{"compound": "orthorhombic NaPdUS₃", "space_group": "Cmcm", "method": "HSE", "computed direct gap Eg^dir [eV]": 1.34}
{"compound": "monoclinic La₂Ni₂Ga", "space_group": "C2/c", "method": "r²SCAN", "shear modulus μ [GPa]": 26.7, "Young's modulus (Y) [GPa]": 71.9, "Poisson's coefficient ν": 0.34, "density [g/cm^3]": 7.55, "incompressibility K [GPa]": 76.5, "elastic anisotropy index Aᵁ": 0.22}
{"compound": "monoclinic CsGa₂H₃P₂O₁₀", "space_group": "P2₁/c", "method": "r2SCAN shifted to the HSE06 gap", "static refractive index n(0)": 1.61, "electronic dielectric constant": 2.59, "n(589 nm)": 1.62, "long-wavelength birefringence": 0.026, "Δn(589 nm)": 0.027, "Abbe number": 77}
{"compound": "monoclinic Mg₄Ir₂In₅", "space_group": "P2/m", "method": "r²SCAN", "computed Eg [eV]": 0.0}
{"compound": "Ce2Rh6P", "space_group": "Fm-3m", "method": "r²SCAN", "real dielectric function ε1(633 nm)": 15, "imaginary part of the relative permittivity at 633 nm": 21}
{"compound": "rhombohedral Cs₄PbF₆", "space_group": "R3̄c", "method": "r²SCAN", "n(F 2p) per atom summed over filled states": 5.8, "occupied F 2p band center relative to the valence band maximum [eV]": -2.13}
{"compound": "orthorhombic BaPbP₂O₇", "space_group": "Pnma", "method": "r2SCAN shifted to the HSE06 gap", "static refractive index n(0)": 1.73, "electronic dielectric constant": 2.98, "n(589 nm)": 1.75, "long-wavelength birefringence": 0.014, "Δn(589 nm)": 0.014, "Abbe number": 49}
{"compound": "cubic CaLaZnIn", "space_group": "F4̄3m", "method": "r²SCAN", "dNN(Ca–In) [Å]": 3.31, "dNN(Ca–Zn) [Å]": 3.31, "dNN(La–Zn) [Å]": 3.31}
{"compound": "monoclinic CsFe₄HC₁₃O₁₃", "space_group": "Cc", "system": "Fe-57 Mossbauer data", "method": "r2SCAN+rVV10", "average isomer shift relative to α-Fe [mm/s]": -0.18}
{"compound": "monoclinic C₉H₆BrClO", "space_group": "P2₁/c", "method": "r2SCAN+rVV10 shifted to the HSE06 gap", "static refractive index n(0)": 1.83, "electronic dielectric constant": 3.35, "n(589 nm)": 1.89, "long-wavelength birefringence": 0.359, "Δn(589 nm)": 0.419, "Abbe number": 19}
{"compound": "monoclinic Tl₂InSe₃", "space_group": "C2/c", "method": "r2SCAN+rVV10", "position of the reflectivity dip [nm]": 460, "minimum reflectance of the dip [%]": 34}
{"compound": "tetragonal Ta₂WRh₉", "space_group": "P4/mmm", "method": "r²SCAN", "n(Ta 5d) per atom summed over filled states": 3.7, "barycentre of the filled part of the Ta 5d band referenced to the Fermi energy [eV]": -3.49, "n(W 5d) per atom summed over filled states": 4.7, "barycentre of the filled part of the W 5d band referenced to the Fermi energy [eV]": -3.75, "n(Rh 4d) per atom summed over filled states": 8.2, "barycentre of the filled part of the Rh 4d band referenced to the Fermi energy [eV]": -3.25}
{"compound": "monoclinic La₄RuRh₂", "space_group": "C2/m", "method": "r²SCAN", "elastic stiffness C46 [GPa]": -1.7}
{"compound": "Ba4RuIr2O10", "space_group": "Cmc21", "method": "r²SCAN", "energy above the convex hull [meV/atom]": 0.0, "atomization energy per atom [eV per atom]": 5.41, "density [g/cm^3]": 7.83, "formation energy with SOC [eV per atom]": -2.057}
{"compound": "tetragonal RhPtCu₆", "space_group": "P4/mmm", "method": "r²SCAN", "shear modulus μ [GPa]": 52.0, "Young's modulus (Y) [GPa]": 143, "Poisson's coefficient ν": 0.37, "density [g/cm^3]": 11.4, "incompressibility K [GPa]": 189, "elastic anisotropy index Aᵁ": 2.6}
{"compound": "orthorhombic Y₂Rh₃Ga₉", "space_group": "Cmcm", "method": "r²SCAN", "Y 4d projected DOS at the Fermi level (states/eV per Y atom)": 0.47, "Rh 4d projected DOS at the Fermi level (states/eV per Rh atom)": 0.31, "Ga 4s projected DOS at the Fermi level (states/eV per Ga atom)": 0.025, "Ga 4p projected DOS at the Fermi level (states/eV per Ga atom)": 0.17}
{"compound": "monoclinic CaWO₄", "space_group": "P2₁/c", "method": "r²SCAN", "conduction-band effective mass [m₀]": 0.57}
{"compound": "tetragonal LaRhIrAs₂", "space_group": "P4/nmm", "method": "r²SCAN", "elastic stiffness C11 [GPa]": 227, "elastic stiffness C12 [GPa]": 98.5, "elastic stiffness C13 [GPa]": 121, "elastic stiffness C33 [GPa]": 232, "elastic stiffness C44 [GPa]": 66.9, "elastic stiffness C66 [GPa]": 49.2}
{"compound": "C20H14CdO10", "space_group": "P-1", "method": "r2SCAN+rVV10", "shear modulus μ [GPa]": 8.9, "Young's modulus (Y) [GPa]": 23.5, "Poisson's coefficient ν": 0.32, "density [g/cm^3]": 2.04, "incompressibility K [GPa]": 18.1, "elastic anisotropy index Aᵁ": 6.0}
{"compound": "tetragonal CaLaMg₂Co", "space_group": "P4/mmm", "method": "r²SCAN", "Co-site Vzz [×10²¹ V/m²]": 4.90, "η of the EFG at Co": 0.00, "absolute value of the nuclear quadrupole coupling constant of cobalt [MHz]": 49.7, "highest pure quadrupole resonance frequency of cobalt [MHz]": 10.7}
{"compound": "monoclinic Zn₃MnF₈", "space_group": "Cm", "method": "r2SCAN+U", "dNN(Zn–F) [Å]": 1.90, "dNN(Mn–F) [Å]": 1.97}
{"compound": "monoclinic AmVSi₂O₇", "space_group": "C2", "method": "r2SCAN+U", "conduction-band effective mass 10° off the bc-plane normal [m₀]": 3.8, "effective electron mass at 10° to the c direction [m₀]": 13, "effective electron mass in the b direction [m₀]": 16}
{"compound": "BaPtV2O8", "space_group": "P-3", "method": "HSE", "computed direct gap Eg^dir [eV]": 3.69, "computed band gap with SOC [eV]": 3.49, "computed spin-orbit-corrected direct band-gap energy [eV]": 3.56}
{"compound": "monoclinic CoNi₅Rh₄", "space_group": "C2/m", "method": "r²SCAN", "saturation magnetization [T]": 0.95, "degree of spin polarisation at the Fermi energy [%]": -54}
{"compound": "TaVW4", "space_group": "P4/mmm", "method": "r²SCAN", "Im ε_inter at ħω = 0.5 eV": 65, "Im ε_inter at ħω = 0.75 eV": 43, "Im ε_inter at ħω = 1 eV": 35, "Im ε_inter at ħω = 1.25 eV": 34, "Im ε_inter at ħω = 1.5 eV": 29, "Im ε_inter at ħω = 2 eV": 21}
{"compound": "triclinic Ge₇Si₂₅", "space_group": "P1", "method": "r²SCAN", "volume per atom [A^3/atom]": 21}
{"compound": "monoclinic ZnCrSnF₆", "space_group": "Cc", "method": "r2SCAN+U", "average QTAIM charge of Zn [e]": 1.50, "average QTAIM charge of Cr [e]": 1.58, "average QTAIM charge of Sn [e]": 1.66, "average QTAIM charge of F [e]": -0.79}
{"compound": "orthorhombic Sr₃Cu₂In₉", "space_group": "Immm", "method": "r²SCAN", "Im ε_inter at ħω = 0.5 eV": 64, "Im ε_inter at ħω = 0.75 eV": 59, "Im ε_inter at ħω = 1 eV": 40, "Im ε_inter at ħω = 1.25 eV": 30, "Im ε_inter at ħω = 1.5 eV": 27, "Im ε_inter at ħω = 2 eV": 24}
{"compound": "monoclinic Cs₂Cr₄O₁₃", "space_group": "P2₁/c", "method": "r2SCAN+SOC", "spin-orbit-induced spin splitting in the valence band [meV]": 0.00, "spin-splitting parameter α of the valence band [eV Å]": 0.00, "spin splitting of the conduction band [meV]": 0.00, "linear spin-splitting coefficient of the conduction band [eV Å]": 0.00}
{"compound": "cubic MnFeIrSi", "space_group": "F4̄3m", "method": "r²SCAN", "real dielectric function ε1(633 nm)": 8.3, "imaginary part of the relative permittivity at 633 nm": 16}
{"compound": "orthorhombic KRhGeO₄", "space_group": "Imma", "method": "r²SCAN", "energy above the convex hull [meV/atom]": 171, "atomization energy per atom [eV per atom]": 4.48, "density [g/cm^3]": 5.37}
{"compound": "Y3Sb", "space_group": "P42/n", "method": "r2SCAN+rVV10", "average QTAIM charge of Y [e]": 0.78, "average QTAIM charge of Sb [e]": -2.32}